We ran ωB97X-D3(BJ) on the pre-reactive complex for gas-phase ligand exchange between HfF4 and AlH(CH3)2 to form HfHF3 and Al(CH3)2F (calculated as a singlet) and found that its entropy at 298 K and 1 bar relative to the separated reactants is -168.5 J/(mol K), its Hf-C distance (additional bond between the two reactants) is 2.37 Å, its Hf-C Mayer bond order (additional bond between the two reactants) is 0.58 and its total Hirshfeld charge on the first reactant's atoms is -0.08 e.

We ran ωB97X-D3(BJ) on the product complex of the gas-phase ligand exchange NbBr5 + Al(C2H5)3 → Nb(C2H5)Br4 + Al(C2H5)2Br (singlet) and found that its entropy at 298 K and 1 bar relative to the separated reactants is -193.9 J/(mol K), its Nb-H distance (additional bond between the two reactants) is 2.34 Å, its Nb-H Mayer bond order (additional bond between the two reactants) is 0.14, its Br-Al distance (additional bond between the two reactants) is 2.45 Å, its Br-Al Mayer bond order (additional bond between the two reactants) is 0.58 and its total Hirshfeld charge on the first reactant's atoms is 0.08 e.

We ran ωB97X-D3(BJ) on the product-side complex on the gas-phase ligand-exchange pathway from GaF3 + AlCl3 to GaClF2 + AlCl2F (calculated as a singlet) and found that its entropy at 298 K and 1 bar relative to the separated reactants is -161.4 J/(mol K), its F-Al distance (additional bond between the two reactants) is 1.80 Å, its F-Al Mayer bond order (additional bond between the two reactants) is 0.66 and its total Hirshfeld charge on the first reactant's atoms is 0.03 e.

We ran ωB97X-D3(BJ) on the reactant complex of the gas-phase reaction Mo(N(CH3)2)4 + HOSiH2OSiH2OH → Mo(OSiH2OSiH2OH)(N(CH3)2)3 + HN(CH3)2 (singlet; second reactant: a molecular model of a pair of neighbouring silanols; surface modeled: silica) and found that its entropy at 298 K and 1 bar relative to the separated reactants is -198.4 J/(mol K) and its total Hirshfeld charge on the first reactant's atoms is 0.25 e.

When the product complex of the gas-phase ligand exchange Pt(acac)2 + SiH2Cl2 → Pt(acac)Cl + SiH2ClOC(CH3)(CHC(CH3)(O)) (singlet; acac: acetylacetonate) is calculated with ωB97X-D3(BJ), the entropy at 298 K and 1 bar relative to the separated reactants is -160.5 J/(mol K), the Pt-Cl distance (additional bond between the two reactants) is 2.32 Å, the Pt-Cl Mayer bond order (additional bond between the two reactants) is 0.57 and the total Hirshfeld charge on the first reactant's atoms is 0.22 e.

When the reactant complex of the gas-phase abstraction InCl3 + CH3 → InCl2 + CH3Cl (doublet) is calculated with ωB97X-D3(BJ), the entropy at 298 K and 1 bar relative to the separated reactants is -120.2 J/(mol K), the In-C distance (additional bond between the two reactants) is 2.53 Å, the In-C Mayer bond order (additional bond between the two reactants) is 0.41, the total Hirshfeld charge on the first reactant's atoms is -0.19 e and the net spin population on the first reactant's atoms is 0.22.

When the product-side complex on the gas-phase ligand-exchange pathway from TiF4 + Al(CH3)2Cl to TiClF3 + Al(CH3)2F (calculated as a singlet) is calculated with ωB97X-D3(BJ), the entropy at 298 K and 1 bar relative to the separated reactants is -167.6 J/(mol K), the F-Al distance (additional bond between the two reactants) is 1.83 Å, the F-Al Mayer bond order (additional bond between the two reactants) is 0.54 and the total Hirshfeld charge on the first reactant's atoms is -0.10 e.

We ran ωB97X-D3(BJ) on the reactant complex of the gas-phase ligand exchange IrCp(CO)2 + Al(CH3)3 → Ir(CH3)(CO)2 + Al(CH3)2Cp (calculated as a singlet) and found that its entropy at 298 K and 1 bar relative to the separated reactants is -192.3 J/(mol K), its Ir-Al distance (additional bond between the two reactants) is 2.73 Å, its Ir-Al Mayer bond order (additional bond between the two reactants) is 0.33 and its total Hirshfeld charge on the first reactant's atoms is 0.39 e.

When the pre-reaction complex of the gas-phase oxidative addition RhCl3 + NH3 → RhH(NH2)Cl3 (calculated as a singlet) is calculated with ωB97X-D3(BJ) (remark: a ground state's spin is unsure), the entropy at 298 K and 1 bar relative to the separated reactants is -143.5 J/(mol K).

We ran ωB97X-D3(BJ) (ωB97X-V for some structures) on the product complex of the gas-phase ligand exchange MoO2(acac)2 + AlH3 → MoH(O)2(acac) + AlH2(acac) (singlet; acac: acetylacetonate) and found that its entropy at 298 K and 1 bar relative to the separated reactants is -154.7 J/(mol K).

When the reactant complex of the gas-phase protolysis AlF3 + HCOOH → Al(HCOO)F2 + HF (singlet) is calculated with ωB97X-D3(BJ), the entropy at 298 K and 1 bar relative to the separated reactants is -163.1 J/(mol K) and the total Hirshfeld charge on the first reactant's atoms is -0.25 e.

When the post-reaction complex in the gas-phase reaction of WF6 with SiH(NH2)3 to give WHF5 and SiF(NH2)3 (singlet; second reactant: a molecular model of a hydride on nitride; surface modeled: silicon nitride) is calculated with ωB97X-D3(BJ), the entropy at 298 K and 1 bar relative to the separated reactants is -167.5 J/(mol K), the W-N distance (additional bond between the two reactants) is 2.27 Å, the W-N Mayer bond order (additional bond between the two reactants) is 0.51 and the total Hirshfeld charge on the first reactant's atoms is -0.41 e.

When the reactant complex of the gas-phase reaction HfCp2Cl2 + Si(OH)3(Si(OH)3) → Hf(Si(OH)3)Cp2Cl + SiCl(OH)3 (singlet; second reactant: a molecular model of an oxygen vacancy, which is an Si-Si bond; surface modeled: silica) is calculated with ωB97X-D3(BJ), the entropy at 298 K and 1 bar relative to the separated reactants is -206.9 J/(mol K), the Hf-O distance (additional bond between the two reactants) is 2.26 Å, the Hf-O Mayer bond order (additional bond between the two reactants) is 0.42 and the total Hirshfeld charge on the first reactant's atoms is 0.00 e.

When the product-side complex on the gas-phase ligand-exchange pathway from MoO2Br2 + Zn(C2H5)2 to MoO2(C2H5)Br + Zn(C2H5)Br (calculated as a singlet) is calculated with ωB97X-D3(BJ), the entropy at 298 K and 1 bar relative to the separated reactants is -173.9 J/(mol K), the O-Zn distance (additional bond between the two reactants) is 2.10 Å, the O-Zn Mayer bond order (additional bond between the two reactants) is 0.29 and the total Hirshfeld charge on the first reactant's atoms is -0.23 e.

We ran ωB97X-D3(BJ) on the reactant complex of the gas-phase reaction Al(CH3CH(CH3)O)(CH3)2 + Si(OOH)(OSiH3)3 → Al(OOSi(OSiH3)3)(CH3)2 + CH3CH(CH3)OH (singlet; second reactant: a molecular model of a hydroperoxide; surface modeled: silica) and found that its entropy at 298 K and 1 bar relative to the separated reactants is -255.8 J/(mol K), its Al-O distance (additional bond between the two reactants) is 1.99 Å, its Al-O Mayer bond order (additional bond between the two reactants) is 0.46 and its total Hirshfeld charge on the first reactant's atoms is -0.08 e.

We ran ωB97X-D3(BJ) on the pre-reaction complex of the gas-phase protolysis MoO2Cl2 + CH3OH → MoO2(CH3O)Cl + HCl (calculated as a singlet) and found that its entropy at 298 K and 1 bar relative to the separated reactants is -151.2 J/(mol K) and its total Hirshfeld charge on the first reactant's atoms is -0.15 e.

When the product-side complex on the gas-phase ligand-exchange pathway from RhCl(PF3)2 + Si2H6 to RhH(PF3)2 + SiH3SiH2Cl (calculated as a singlet) is calculated with ωB97X-D3(BJ), the entropy at 298 K and 1 bar relative to the separated reactants is -177.1 J/(mol K), the Rh-Si distance (shorter additional bond between the two reactants) is 2.42 Å, the Rh-Si Mayer bond order (shorter additional bond between the two reactants) is 0.57, the Rh-Si distance (longer additional bond between the two reactants) is 2.50 Å, the Rh-Si Mayer bond order (longer additional bond between the two reactants) is 0.49 and the Rh-H distance (shorter additional bond between the two reactants) is 1.72 Å.

When the reactant complex of the gas-phase protolysis NbCl5 + N2H4 → Nb(NH2NH)Cl4 + HCl (singlet) is calculated with ωB97X-D3(BJ), the entropy at 298 K and 1 bar relative to the separated reactants is -148.9 J/(mol K) and the total Hirshfeld charge on the first reactant's atoms is -0.20 e.

When the reactant complex of the gas-phase reaction MoH2Cp2 + Si(OH)(OSiH3)3 → MoHCp2(OH) + SiH(OSiH3)3 (singlet; second reactant: a molecular model of a lone silanol; surface modeled: silica) is calculated with ωB97X-D3(BJ), the entropy at 298 K and 1 bar relative to the separated reactants is -203.3 J/(mol K) and the total Hirshfeld charge on the first reactant's atoms is 0.15 e.

When the exit-channel complex of the gas-phase MoBr4 + CH3 → MoBr3 + CH3Br abstraction (quartet spin state) is calculated with ωB97X-D3(BJ), the entropy at 298 K and 1 bar relative to the separated reactants is -121.8 J/(mol K), the total Hirshfeld charge on the first reactant's atoms is -0.14 e and the net spin population on the first reactant's atoms is 2.98.

When the post-reaction complex in the gas-phase reaction of MoF6 with Si(NH2)3 to give MoF5 and SiF(NH2)3 (doublet; second reactant: a molecular model of a K centre, which is a threefold Si with an unpaired electron; surface modeled: silicon nitride) is calculated with ωB97X-D3(BJ), the entropy at 298 K and 1 bar relative to the separated reactants is -159.6 J/(mol K), the Mo-N distance (additional bond between the two reactants) is 2.24 Å, the Mo-N Mayer bond order (additional bond between the two reactants) is 0.53, the total Hirshfeld charge on the first reactant's atoms is -0.43 e and the net spin population on the first reactant's atoms is 0.98.

We ran ωB97X-D3(BJ) on the reactant complex of the gas-phase silylation ScCl3 + Si2H6 → Sc(SiH3)Cl2 + SiH3Cl (singlet) and found that its entropy at 298 K and 1 bar relative to the separated reactants is -139.7 J/(mol K), its Sc-H distance (additional bond between the two reactants) is 2.05 Å, its Sc-H Mayer bond order (additional bond between the two reactants) is 0.25 and its total Hirshfeld charge on the first reactant's atoms is -0.17 e.

When the reactant complex of the gas-phase oxidative addition CuI + NH3 → CuH(NH2)I (singlet) is calculated with ωB97X-D3(BJ), the entropy at 298 K and 1 bar relative to the separated reactants is -136.2 J/(mol K) and the total Hirshfeld charge on the first reactant's atoms is -0.23 e.

When an intermediate of the gas-phase ligand exchange NbF5 + Al(N(CH3)2)3 → Nb(N(CH3)2)F4 + Al(N(CH3)2)2F (singlet, with both the reactant and the product bonds) is calculated with ωB97X-D3(BJ), the entropy at 298 K and 1 bar relative to the separated reactants is -180.6 J/(mol K) and the total Hirshfeld charge on the first reactant's atoms is -0.04 e.

When the product complex of the gas-phase ligand exchange Ti(N(CH3)2)3Cp + AlH3 → TiH(N(CH3)2)2Cp + AlH2(N(CH3)2) (singlet) is calculated with ωB97X-D3(BJ), the entropy at 298 K and 1 bar relative to the separated reactants is -203.7 J/(mol K), the N-Al distance (additional bond between the two reactants) is 1.91 Å, the N-Al Mayer bond order (additional bond between the two reactants) is 0.67 and the total Hirshfeld charge on the first reactant's atoms is 0.15 e.

When an intermediate of the gas-phase ligand exchange CuI + BH3 → CuH + BH2I (singlet, with both the old and the new bonds, off the path) is calculated with ωB97X-D3(BJ), the entropy at 298 K and 1 bar relative to the separated reactants is -121.1 J/(mol K), the Cu-B distance (additional bond between the two reactants) is 2.19 Å, the Cu-B Mayer bond order (additional bond between the two reactants) is 0.35 and the total Hirshfeld charge on the first reactant's atoms is 0.29 e.

We ran ωB97X-D3(BJ) on an intermediate of the gas-phase ligand exchange TiCl4 + AlI3 → TiCl3I + AlClI2 (singlet, with both the old and the new bonds) and found that its entropy at 298 K and 1 bar relative to the separated reactants is -159.0 J/(mol K) and its total Hirshfeld charge on the first reactant's atoms is -0.02 e.

When the reactant complex of the gas-phase insertion CuCl + SiH2 → Cu(SiH2Cl) (singlet) is calculated with ωB97X-D3(BJ), the entropy at 298 K and 1 bar relative to the separated reactants is -137.6 J/(mol K) and the total Hirshfeld charge on the first reactant's atoms is -0.19 e.

When the product-side complex on the gas-phase ligand-exchange pathway from In(CH3)3 + SiH2Cl2 to In(CH3)2Cl + SiH2ClCH3 (calculated as a singlet) is calculated with ωB97X-D3(BJ), the entropy at 298 K and 1 bar relative to the separated reactants is -162.4 J/(mol K), the In-Cl distance (additional bond between the two reactants) is 2.82 Å, the In-Cl Mayer bond order (additional bond between the two reactants) is 0.23 and the total Hirshfeld charge on the first reactant's atoms is 0.16 e.

We ran ωB97X-D3(BJ) on a protonolysis intermediate (RhF6 + HI → RhF5I + HF, gas phase) (quartet, whose only reacting bonds are the old Rh-F and the new H-F) and found that its entropy at 298 K and 1 bar relative to the separated reactants is -98.4 J/(mol K), its F-I distance (shorter additional bond between the two reactants) is 2.42 Å, its F-I Mayer bond order (shorter additional bond between the two reactants) is 0.30, its F-I distance (longer additional bond between the two reactants) is 2.46 Å, its F-I Mayer bond order (longer additional bond between the two reactants) is 0.27 and its total Hirshfeld charge on the first reactant's atoms is -0.66 e.

We ran ωB97X-D3(BJ) on the gas-phase encounter complex of CH3CH2OH and Si(OCH3)(OSiH3)3 leading to CH3OH and Si(OSiH3)3(OCH2CH3) (singlet; second reactant: a molecular model of a methoxy group; surface modeled: silica) and found that its entropy at 298 K and 1 bar relative to the separated reactants is -189.7 J/(mol K) and its total Hirshfeld charge on the first reactant's atoms is 0.08 e.

When the reactant complex of the gas-phase oxidative addition Ir(Me-amd)(CO) + HCl → IrH(Me-amd)Cl(CO) (singlet; Me-amd: N,N'-dimethylacetamidinate) is calculated with ωB97X-D3(BJ), the entropy at 298 K and 1 bar relative to the separated reactants is -137.9 J/(mol K) and the total Hirshfeld charge on the first reactant's atoms is -0.22 e.